DFT results

DFT (LDA) run on InScYN3(110) surface (space group I4mm, tetragonal), 9.4 Å film finished: ionization potential = 4.07 eV
WC run on scandium(III) oxide(10-11) surface (space group R-3c, rhombohedral), 4.4 Å film finished: ionization potential = 4.83 eV